Crystal	Space group	System	Functional	Result
Au5Zn3	P4/mmm	-	GGA-PBEsol	density of states within about 0.2 eV of the Fermi level 0.240 states/eV per atom
C16H10HgN4O2	P-1	at 4 GPa	M06-SX	calculated band gap 2.55 eV